1. polar orthorhombic (Pca21) Hf0.5Zr0.5O2 with Ge on 6.25% of the cation sites and uncompensated vacancies on 1.56% of the O sites, stress-free, one quasi-random Hf15Zr15Ge2O63 cell, uniform polarization reversal through the tetragonal structure: DFT-PBEsol (remark: not checked against measurements; the tetragonal structure is distorted) ferroelectric switching barrier 39.2 meV per formula unit, relative energy of the reversed state (initial state = 0, dopants not redistributed) 22.8 meV per formula unit, switched charge density along c divided by two (Ps) 45.3 μC/cm2
2. wurtzite AlN with Hf on 12.5% of the cation sites and compensating vacancies on 4.17% of the cation sites, stress-free, one quasi-random Al40Hf6N48 cell, uniform polarization reversal through the layered hexagonal structure: r2SCAN+rVV10 (remark: not checked against measurements) ferroelectric switching barrier 139.1 meV per formula unit, relative energy of the reversed state (initial state = 0, dopants not redistributed) 4.0 meV per formula unit, switched charge density along c divided by two (Ps) 118.0 μC/cm2